Calculated properties

[harmonic transition-state theory on rev-vdW-DF2] decomposition of surface-bound SiH3Cl to surface-bound SiH2Cl and H on Si-terminated MnP-type RhSi(011) (b < a < c) bearing a Cl precoverage of 8.8 per nm², 1.58 nm² surface supercell (remark: this method missed its lab check on clean surfaces' barriers; the layer rearranges into a higher form than its reference, and a lower one may exist; an adsorbed state may be short-lived): log10(k_rev/s⁻¹) at 300 °C, per site at unit coverages = 0.6
[ωB97M-V//ωB97X-D3(BJ)] the gas-phase ligand exchange HfCl4 + SiF4 → HfCl3F + SiClF3 (remark: not checked against measurements): ΔH of reaction at 298 K = 29.7 kJ/mol, Gibbs free energy change for the reaction at 100 °C and 1 bar = 19.9 kJ/mol, Gibbs free energy change for the reaction at 200 °C and 1 bar = 17.0 kJ/mol, Gibbs free energy change for the reaction at 300 °C and 1 bar = 14.0 kJ/mol, Gibbs free energy change for the reaction at 400 °C and 1 bar = 10.9 kJ/mol
[PBEsol (partly with r2SCAN force constants) + T-matrix and Boltzmann transport] β-Si3N4, Na at an interstitial site, defect charge +1, concentration 1e20 cm⁻³, carrier-phonon scattering not included (remark: the same calculation in r2SCAN missed its lab check on dopants that give free carriers; the defect's scattering is probably a little low; this method makes the pure crystal's conductivity far too high; rough, as an atom is too loosely held to be harmonic): mode-averaged phonon-defect scattering rate at 2 THz with only the interatomic force constants (IFCs) perturbed = 1.3 ns⁻¹, mode-averaged phonon-defect scattering rate at 3 THz with only the interatomic force constants (IFCs) perturbed = 15 ns⁻¹, mode-averaged phonon-defect scattering rate at 4 THz with only the interatomic force constants (IFCs) perturbed = 110 ns⁻¹, mode-averaged phonon-defect scattering rate at 6 THz with only the interatomic force constants (IFCs) perturbed = 23 ns⁻¹, mode-averaged phonon-defect scattering rate at 8 THz with only the interatomic force constants (IFCs) perturbed = 44 ns⁻¹, mode-averaged phonon-defect scattering rate at 12 THz with only the interatomic force constants (IFCs) perturbed = 34 ns⁻¹
[DD-r2SCAN] HfZrO4 in Pc, Sc on Hf's site next to interstitial H, net spin 1 μB at charge +1 and 0 μB at charge 0, in a metastable form at charge +1 (remark: such values missed their lab check): vertical transition energy for radiative electron capture, initial charge state +1 = 4.08 eV
[r2SCAN+rVV10//rev-vdW-DF2] reaction Ti(CH3)2Cp2* + H* → Ti(CH3)Cp2* + CH4* on Si-terminated C49-TiSi2(021) (axes a < c < b) (remark: this method puts whole depositions too far uphill): reaction energy with each species adsorbed separately = -0.11 eV
[r2SCAN+rVV10//rev-vdW-DF2] reaction MoCl5* + SiH3* → MoCl4* + SiH3Cl* on tetragonal MoSi2(110) with a mixed Mo/Si termination (remark: this method puts whole depositions too far uphill): reaction energy with each species adsorbed separately = -0.47 eV
[DD-PBE0 on HSE06 geometries] ferroelectric orthorhombic HfO2, O–Zr complex (O_i–Zr_Hf), charge -1, spin 1/2, about C1 symmetry, nucleus: Zr with 8 O at 2.05 to 2.32 Å, part of the defect, 4.3 Å from the atom with the most spin (remark: this charge is never the stable one; the electron may be partly the host's own; the isotropic part lacks core polarization): ⁹¹Zr anisotropic hyperfine coupling constant b (A∥ = a + 2b) = -4.82 MHz
[rev-vdW-DF2] dissociation of adsorbed HI into adsorbed H and I on Mo(110) with 1.7 preadsorbed C6H6 per nm², 1.75 nm² surface supercell (remark: this method missed its lab check on clean surfaces' barriers; any barrier to entering the layer is left out): transition-state energy relative to the gas-phase reactant = -0.89 eV